Calculated properties

Cr2Rh2C (10-11) surface (space group R-3m, rhombohedral), 4.7 Å thick by MACE-MPA-0 (machine-learned potential) → γ_surf 2.18 J/m2
Fe2Pt5Ni3 (101) surface (space group P4/mmm, tetragonal), 10.6 Å thick by DFT-PBEsol → γ_surf 2.41 J/m2
Ba4PtP (001) surface (space group C2/c, monoclinic), 6.3 Å thick by PET-OMAD-S (machine-learned potential) → γ_surf 0.21 J/m2
MgRhCuSn (110) surface (space group F-43m, cubic), 11.1 Å thick by DFT-PBEsol → γ_surf 1.07 J/m2